Simulation summary

When amorphous Sc29Ti27Zr25La19 oxide is calculated with DFT-r2SCAN (remark: a learned potential made the glass), the static dielectric constant is 23.0.
When melt-quenched amorphous (Ta2O5)0.305(La2O3)0.258(HfO2)0.438 is calculated with DFT-r2SCAN (remark: a learned potential made the glass), the static dielectric constant is 19.8.
We ran DFT-r2SCAN on Si33Zr5.8Ba2.9O13.4N44.8 glass (remark: a learned potential made the glass) and found that its static dielectric constant is 11.3.
We ran DFT-r2SCAN on melt-quenched amorphous (HfO2)0.701(La2O3)0.299 (remark: a learned potential made the glass) and found that its static dielectric constant is 22.3.
We ran DFT-r2SCAN on melt-quenched amorphous (SiO2)0.477(SrO)0.28(ZrO2)0.207(Al2O3)0.036 (remark: a learned potential made the glass) and found that its static dielectric constant is 9.15.
We ran DFT-r2SCAN on melt-quenched amorphous (HfO2)0.567(SiO2)0.322(Ta2O5)0.111 (remark: a learned potential made the glass) and found that its static dielectric constant is 12.3.
We ran DFT-r2SCAN on melt-quenched amorphous (SiO2)0.788(La2O3)0.212 (remark: a learned potential made the glass) and found that its static dielectric constant is 10.0.
We ran DFT-r2SCAN on amorphous In41Sn23Zn22W14 oxide (remark: a learned potential made the glass) and found that its static dielectric constant is 15.9.
When amorphous Ge28As25Se47 is calculated with DFT-r2SCAN (remark: a learned potential made the glass), the static dielectric constant is 12.1.
We ran DFT-r2SCAN on melt-quenched amorphous Al0.49Y0.26Si0.25O1.264N0.241 (remark: a learned potential made the glass) and found that its static dielectric constant is 10.3.
When melt-quenched amorphous (Ga2O3)0.361(In2O3)0.279(SnO2)0.361 is calculated with DFT-r2SCAN (remark: a learned potential made the glass), the static dielectric constant is 13.9.
When amorphous Zr55Ti45 oxide is calculated with DFT-r2SCAN (remark: a learned potential made the glass), the static dielectric constant is 25.2.
We ran DFT-r2SCAN on amorphous Si71Zr23P6 oxide (remark: a learned potential made the glass) and found that its static dielectric constant is 5.97.
We ran DFT-r2SCAN on amorphous Ge72Ti12Hf10Te6 oxide (remark: a learned potential made the glass) and found that its static dielectric constant is 8.45.
We ran DFT-r2SCAN on amorphous Si57Mg26B17 oxide (remark: a learned potential made the glass) and found that its static dielectric constant is 5.27.
We ran DFT-r2SCAN on amorphous Ta53Al47 oxide (remark: a learned potential made the glass) and found that its static dielectric constant is 12.5.
We ran DFT-r2SCAN on melt-quenched amorphous Si0.77Mg0.23O0.922N0.565 (remark: a learned potential made the glass) and found that its static dielectric constant is 7.65.
We ran DFT-r2SCAN on melt-quenched amorphous (Al2O3)0.307(HfO2)0.379(SiO2)0.314 (remark: a learned potential made the glass) and found that its static dielectric constant is 10.2.
We ran DFT-r2SCAN on melt-quenched amorphous Si60N18H22 (at.%, 2.321 g/cm3) (remark: a learned potential made the glass) and found that its static dielectric constant is 11.9.
When melt-quenched amorphous Si0.6B0.4O0.72N0.72 is calculated with DFT-r2SCAN (remark: a learned potential made the glass), the static dielectric constant is 5.21.
We ran DFT-r2SCAN on melt-quenched amorphous (SiO2)0.617(Li2O)0.142(Al2O3)0.093(SrO)0.148 (remark: a learned potential made the glass) and found that its static dielectric constant is 7.05.
When amorphous Hf37Al33Si30 oxide is calculated with DFT-r2SCAN (remark: a learned potential made the glass), the static dielectric constant is 9.82.
When amorphous Zn55Ga45 oxide is calculated with DFT-r2SCAN (remark: a learned potential made the glass), the static dielectric constant is 12.0.
We ran DFT-r2SCAN on amorphous Al78Mg22 oxide (remark: a learned potential made the glass) and found that its static dielectric constant is 8.66.